Calculated properties

InGaZnO4 in a low-density amorphous state at 5.53 g/cm³, In atom (with a share of the trapped electrons; neighbours O at 2.14, 2.21, 2.30 and 2.42 Å; nearest metal Zn at 2.61 Å; 4.13 Å from the defect) at an O vacancy holding one H (charge -1; as H on metal; the missing O was bonded to 1 Ga and 2 Zn; nearest metals Ga at 1.6 Å, Zn at 2.4 Å, Zn at 2.8 Å, Zn at 3.3 Å and Ga at 3.3 Å)
functional: r²SCAN
remark: not checked against measurements; a learned potential made the glass; metals trap two of the electrons, and in HSE06 such forms are almost never as stable as charge +1; without the cell's charged background, about 0.2 eV higher per unit of positive charge; with the core hole its sign may differ
In 1s BE shift (initial state only) vs. mean In BE of the defect-free film: 0.47 eV
ΔEB(In 1s, initial state) with respect to the same site in the defect-free cell: -0.42 eV